Calculated properties

* ZnHg3SeTe3 in R3m: HSE06 volume per atom 32.2 Å3/atom
* MgCu2Ga in P4/mmm: SevenNet-l3i5 (machine-learned potential) (remark: doubtful: it relaxed to a cell whose proportions differ from the given one's by over 8%) formation energy per atom -0.14 eV/atom